DFT results

At the r2SCAN+U level, Cs<sub>2</sub>LiMo<sub>3</sub>F<sub>12</sub> (R-3m) shows an electron effective mass in the ab plane of 1.1 m_0 and an electron effective mass along the c axis of 1.8 m_0.
At the r2SCAN+rVV10 level, La5As4Te (C2/m) shows an average La Bader charge of 1.64 e, an average As Bader charge of -1.73 e and an average Te Bader charge of -1.31 e.